Simulation summary

LDA predicts that α-B [R-3m] (-2.4% biaxial strain in the (0001) plane) has an energy relative to the unstrained cell of 16.21 meV/atom and a mean in-plane stress, positive in tension of -16.03 GPa.
HSE06 gives tetragonal InGa2AlSb4 [I-4] a calculated smallest direct gap of 0.944 eV.